First-principles data

K₃MoO(SH)S₃ (#31) was studied in r2SCAN+rVV10 and r2SCAN, where its elastic constant C11 equals 39.5 GPa, its elastic constant C12 equals 12.6 GPa, its elastic constant C13 equals 13.5 GPa, its elastic constant C22 equals 40.1 GPa, its elastic constant C23 equals 12.5 GPa and its elastic constant C33 equals 37.1 GPa.
ZnBeS₂ (#26) was studied in DFT-r2SCAN, where its elastic constant C11 equals 150 GPa, its elastic constant C12 equals 57.6 GPa, its elastic constant C13 equals 41.1 GPa, its elastic constant C22 equals 159 GPa, its elastic constant C23 equals 45.2 GPa and its elastic constant C33 equals 187 GPa.